DFT results

| Formula | Space group | Case | Method | Surface formation energy [J/m2] |
|---|---|---|---|---|
| Ba5 Ga1 Zn4 | P4/mmm, no. 123 | (110) slab, slab thickness = 11.3 Å | DFT (PBEsol) | 0.5 |